Within HSE06 with spin–orbit coupling, holes in Rb2Au3Tl (Pmma) is found to have a peak relaxation-time-normalized power factor at 300 K of 0.17 ×10¹⁰ W/(m K² s), a peak relaxation-time-normalized power factor at 600 K of 0.26 ×10¹⁰ W/(m K² s) and a peak relaxation-time-normalized power factor at 900 K of 0.67 ×10¹⁰ W/(m K² s). Conduction electrons in rhombohedral Mg4Te3Se (R3m, rhombohedral) was studied in r²SCAN with spin–orbit coupling, where its peak relaxation-time-normalized power factor at 300 K equals 3.3 ×10¹⁰ W/(m K² s).